SnNb₅ in Cmmm | r2SCAN, with independent particles | film k at 193 nm: 2.64 | film n at 193 nm: 1.28 | absorber thickness for OD = 3 at λ = 193 nm: 41 nm
SbSeBr in Pnma | rev-vdW-DF2 | average volume per atom: 29 Å³ per atom
InTi₂ in P3̄m1 | r2SCAN | average volume per atom: 19 Å³ per atom
Sn₂Pr in Cmmm | r2SCAN | imaginary part of the interband dielectric function averaged over 800–2500 nm: 44.5 | spectrally averaged (700–1350 nm) volume-normalised absorption of a small nanosphere in water: 4.8 μm² per μm³ | spectrally averaged (400–700 nm) volume-normalised absorption of a small nanosphere in water: 14.6 μm² per μm³
Sr2Ni in Pnma, wavelength: 633, thickness: 10 | r2SCAN+rVV10 | smallest principal plasma frequency ħω_p: 1.27 eV | intermediate principal plasma energy normalized to the largest: 0.98 | spectral reflectance at 633 nm: 50 % | Q_LSP (−ε′/ε″) at 633 nm: 0.34 | CIE L*: 75 | CIELAB a*: 1
Na2TiTeO6 in R3 | the Bethe-Salpeter equation (on r2SCAN's bands, from G0W0's gap) | calculated excitation energy of the lowest bright exciton (using the G0W0 quasiparticle gap): 4.22 eV
RbGe in I41/acd | r2SCAN | r2SCAN-BTE κ_l ∥ a at 300 K: 0.40 W m⁻¹ K⁻¹ | lattice thermal cond. κ_latt ∥ b (T = 300 K, r2SCAN, Boltzmann eq.): 0.40 W m⁻¹ K⁻¹ | r2SCAN BTE lattice thermal conductivity along c at 300 K: 0.35 W m⁻¹ K⁻¹ | phonon MFP at 50% of cumulative κ_L at 300 K from the Boltzmann transport equation with r2SCAN: 10.0 nm | isotope-pure κ_ph at T = 300 K, averaged over directions (BTE, r2SCAN): 0.38 W m⁻¹ K⁻¹ | four-phonon scattering fraction for heat-carrying modes at 300 K from the Boltzmann transport equation with r2SCAN: 11.3 %
CuPt-ordered InGaP2 in R3m, (11-20) surface | r2SCAN+rVV10 | VBM depth below vacuum: 5.4 eV
Sc₅Si₂Se₂ in Cmce | r2SCAN | density: 4.20 g/cm³ | E_hull (compound itself excluded from the hull): 35 meV atom⁻¹ | cohesive energy (E_coh): 5.09 eV atom⁻¹ | electronic density of states at the Fermi level N(E_F): 0.57 per eV per atom
Er₂K₂B₂TeO₁₀ in P2₁/c, (010) surface plane | r2SCAN (remark: 4f levels left out) | VBM depth below vacuum: 5.3 eV
CoBiTeO₆ in P3̄1c | r2SCAN+U | calculated minimum direct band gap: 2.40 eV | calculated SOC-corrected band gap: 2.19 eV
Ir₃MgSc₂ in P3̄m1 | r2SCAN | average volume per atom: 16 Å³ per atom
NdSb₃Te₆ in R3̄m | r2SCAN with independent particles and HSE06's gap, at long wavelengths | Δn(ω→0) in the IPA: 0.072 | independent-particle refractive index in the long-wavelength limit: 4.99
ilmenite SnMgO₃ | r2SCAN | calculated minimum direct band gap: 3.72 eV
Zn₂HgMg₂Se₅ in I4̄m2 | HSE06 | calculated E_g: 2.0 eV
Zn₂Cd₂TeSe₃ in C2 | strained cells' stresses (r2SCAN+rVV10) | longitudinal elastic modulus (AMSET input): 84 GPa
InAuZr in F4̄3m, (210) surface plane | r2SCAN | vacuum work function: 4.0 eV
Ti₄CN₃ in I4/mmm | r2SCAN, from the Fermi surface | average unscreened plasma frequency: 5.97 eV
Ca4Bi2O in I4/mmm | r2SCAN+rVV10 | density: 5.40 g/cm³ | E_hull (compound itself excluded from the hull): -65 meV atom⁻¹ | cohesive energy (E_coh): 4.16 eV atom⁻¹
Cu₂PtSc₃ in P3̄m1 | r2SCAN | E_f: -0.7 eV atom⁻¹
ThCo3B2 in P6/mmm, no spin | r2SCAN | E_f: -0.4 eV atom⁻¹
ψ-In₂Au₃, (011̄1) surface plane | r2SCAN+rVV10 | vacuum work function: 4.4 eV
MnZn₃Se₄ in P4̄3m | derived from Berry phases under strain for piezoelectricity (r2SCAN+rVV10, with HSE06's ε∞) | thin-film sensor figure of merit (FOM) under substrate clamping: 0.7 GV/m
Hg₅Te₄S in P3m1, carriers: electrons | HSE06 | minimum vertical separation between the two lowest conduction bands near the CBM (HSE06, up to 5 eV): 0.19 eV
Ni3O(OH)4 in Pnma | r2SCAN+U | bulk modulus K: 27 GPa
VZrCl₆ in P3̄1c | r2SCAN+U+rVV10 | four-phonon contribution to the total scattering rate of heat-carrying phonons at 300 K (BTE, r2SCAN+U): 13.0 % | r2SCAN+U BTE phonon MFP at 50% thermal conductivity accumulation at 300 K: 15.4 nm
Sn₂Sc₂Ca₂O in I4/mmm, (001) surface plane | r2SCAN | vacuum work function: 2.9 eV
Sn₂ZrO₆ in P3̄1m | r2SCAN | r2SCAN Boltzmann-transport lattice thermal conductivity κ_l along the best-conducting direction at 300 K: 17.68 W m⁻¹ K⁻¹
NaGeTaO₅ in C2/c | r2SCAN | calculated minimum direct band gap: 4.01 eV
Fe₂₂WB₆ in F4̄3m | r2SCAN, for the best-conducting or the mean polarisation (remark: above a zero of ε1 at 0.88 eV that is too damped to count) | lowest plasmon energy (best-conducting or mean polarization): 22.50 eV
HgMgO₂ in R3̄m | a calculation of effective masses (r2SCAN on HSE06's structure, without spin-orbit coupling) | absolute CBM offset between spin channels: 0.00 eV | interband spacing to the next-higher band at the electron band edge: 3.15 eV | smallest separation ΔE_min to the next band for near-edge hole states: 0.00 eV | hole effective mass in the lightest direction: 1.41 m₀ | hole effective mass in the heaviest direction: 2.82 m₀ | splitting between the spin-up and spin-down valence band maxima: 0.00 eV
MoSc₂ in P4/nmm | r2SCAN+rVV10, for the best-conducting or the mean polarisation (remark: above a zero of ε1 at 1.90 eV that is too damped to count) | lowest plasmon energy (best-conducting or mean polarization): 11.69 eV